According to r2SCAN, Zn4Pd8Ca in No. 139 has a palladium 4d occupation number per atom of 9.5, a normalized first moment of the occupied Pd 4d projected density of states about EF of -2.66 eV, a zinc 3d occupation number per atom of 10 and a normalized first moment of the occupied Zn 3d projected density of states about EF of -7.26 eV.
According to r2SCAN+U, BaCuSe2O8 in No. 2 has a barium 5p occupation number per atom of 6.0, a Ba 5p-band center vs. VBM (occupied states) of -10.64 eV, a copper 3d occupation number per atom of 9.1, a Cu 3d-band center vs. VBM (occupied states) of -3.07 eV, a selenium 4p occupation number per atom of 1.4 and a Se 4p-band center vs. VBM (occupied states) of -5.62 eV.
According to r2SCAN+rVV10, Sc2PoS2 in No. 71 has a scandium 3d occupation number per atom of 1.7, a polonium 6p occupation number per atom of 4.6, a Po 6p-band center vs. VBM (occupied states) of -1.87 eV, a sulfur 3p occupation number per atom of 4.8 and a S 3p-band center vs. VBM (occupied states) of -3.51 eV.
At the r2SCAN level, GaIrNiMn in No. 119 shows a gallium 4s occupation number per atom of 1.2, a normalized first moment of the occupied Ga 4s projected density of states about EF of -7.88 eV, a gallium 4p occupation number per atom of 2.6 and a normalized first moment of the occupied Ga 4p projected density of states about EF of -4.43 eV.
At the r2SCAN level, La3IrZn in Fmmm shows a zinc 3d occupation number per atom of 9.9 and a normalized first moment of the occupied Zn 3d projected density of states about EF of -7.09 eV.
According to r2SCAN, CsRhS2O8 in No. 147 has an oxygen 2p occupation number per atom of 4.9 and an O 2p-band center vs. VBM (occupied states) of -4.11 eV.
According to r2SCAN+U, V4LaCa3O12 in No. 6 has an oxygen 2p occupation number per atom of 5.0 and a normalized first moment of the occupied O 2p projected density of states about EF of -4.48 eV.
At the r2SCAN level, potassium metaaluminate in No. 227 shows a potassium 3p occupation number per atom of 6.0, a K 3p-band center vs. VBM (occupied states) of -13.51 eV, an aluminum 3p occupation number per atom of 0.8, an Al 3p-band center vs. VBM (occupied states) of -2.92 eV, an oxygen 2p occupation number per atom of 5.3 and an O 2p-band center vs. VBM (occupied states) of -2.02 eV.
According to r2SCAN, CoMn2 in No. 62 has a manganese 3d occupation number per atom of 5.7, a normalized first moment of the occupied Mn 3d projected density of states about EF of -3.02 eV, a cobalt 3d occupation number per atom of 7.9 and a normalized first moment of the occupied Co 3d projected density of states about EF of -2.26 eV.
At the r2SCAN level, BaMgIr in P4/nmm shows a barium 5p occupation number per atom of 6.0, a normalized first moment of the occupied Ba 5p projected density of states about EF of -13.46 eV, an iridium 5d occupation number per atom of 8.9 and a normalized first moment of the occupied Ir 5d projected density of states about EF of -1.68 eV.
According to r2SCAN+rVV10, SnGe2Te3 in Immm has a tellurium 5s occupation number per atom of 1.8, a normalized first moment of the occupied Te 5s projected density of states about EF of -11.81 eV, a tellurium 5p occupation number per atom of 4.2 and a normalized first moment of the occupied Te 5p projected density of states about EF of -3.40 eV.
According to r2SCAN, La2TiPt4Ge3 in P-4m2 has a lanthanum 5d occupation number per atom of 2.2, a normalized first moment of the occupied La 5d projected density of states about EF of -2.62 eV, a lanthanum 4f occupation number per atom of 0.2, a normalized first moment of the occupied La 4f projected density of states about EF of -2.15 eV, a titanium 3d occupation number per atom of 2.8 and a normalized first moment of the occupied Ti 3d projected density of states about EF of -2.09 eV.
According to r2SCAN+rVV10, Nb2CTeSe in No. 156 has a niobium 4d occupation number per atom of 4.1, a carbon 2p occupation number per atom of 3.2, a normalized first moment of the occupied C 2p projected density of states about EF of -4.44 eV, a tellurium 5s occupation number per atom of 1.8, a normalized first moment of the occupied Te 5s projected density of states about EF of -11.50 eV and a tellurium 5p occupation number per atom of 4.1.
According to r2SCAN, Cu8Mn in No. 139 has a manganese 3d occupation number per atom of 5.6, a normalized first moment of the occupied Mn 3d projected density of states about EF of -3.36 eV, a copper 3d occupation number per atom of 9.8 and a normalized first moment of the occupied Cu 3d projected density of states about EF of -3.11 eV.
According to r2SCAN, InPdCa in No. 189 has a palladium 4d occupation number per atom of 9.5, a normalized first moment of the occupied Pd 4d projected density of states about EF of -3.04 eV, an indium 5s occupation number per atom of 1.4, a normalized first moment of the occupied In 5s projected density of states about EF of -5.47 eV, an indium 5p occupation number per atom of 2.4 and a normalized first moment of the occupied In 5p projected density of states about EF of -2.33 eV.
According to r2SCAN, Am8Sb3O8 in C2/m has an americium 6d occupation number per atom of 1.5, a normalized first moment of the occupied Am 6d projected density of states about EF of -4.00 eV, an americium 5f occupation number per atom of 6.4, a normalized first moment of the occupied Am 5f projected density of states about EF of -0.83 eV, an antimony 5s occupation number per atom of 1.5 and a normalized first moment of the occupied Sb 5s projected density of states about EF of -8.76 eV.